{"formula": "Ta3NiO8", "sg": "No. 8", "xc": "MACE-MPA-0 (machine-learned potential)", "lowest zone-center optical phonon frequency (negative if imaginary) [cm^-1]": 45.20}
{"formula": "ThCr2Si2-type SmCo2P2", "case": "-1.6% axial strain in the [001] direction", "xc": "PBEsol+DMFT", "largest screened d-shell local moment in the paramagnetic phase [μB]": 0.375, "maximum equal-time d-shell moment [μB]": 1.390, "quasiparticle mass renormalization": 1.711}